First-principles data

LDA gives As$_2$Te$_2$Se [Immm] an elastic Debye temperature θ$_D$ of 209.8 K.
MACE-MPA-0 (machine-learned potential) predicts that CaMgSe2 [C2/m] has an elastic Debye temperature θ$_D$ of 231.6 K.
GGA-PBEsol predicts that AgAlGeS$_4$ [I$\bar{4}$] has an elastic Debye temperature θ$_D$ of 288.9 K.
GGA-PBEsol gives CaPbTi$_2$O$_6$ [Pmm2] an elastic Debye temperature θ$_D$ of 369.2 K.
rVV10 gives Cu$_2$SnSiO$_6$ [Pmm2] (remark: not the ground state) an elastic Debye temperature θ$_D$ of 354.1 K.
GGA-PBEsol predicts that HfTi2GeO8 [C2/m] has an elastic Debye temperature θ$_D$ of 646.1 K.
SevenNet-l3i5 (machine-learned potential) gives Hg$_4$Mg$_2$SeTe$_5$ [Cm] an elastic Debye temperature θ$_D$ of 140.9 K.
GGA-PBEsol predicts that SrCu2Si2 [Fmmm] has an elastic Debye temperature θ$_D$ of 435.1 K.